Simulation summary

ωB97M-V//ωB97X-D3(BJ) run on gaseous SbCl3(OMe2), name: trichloro(dimethyl ether)antimony finished: Sb(5p) character of the attached electron's orbital after anion fragmentation = 76 %, Cl(3p) character of the attached electron's orbital after anion fragmentation = 21 %, RMS radius of the excess-electron orbital in the fragmented anion = 2.0 Å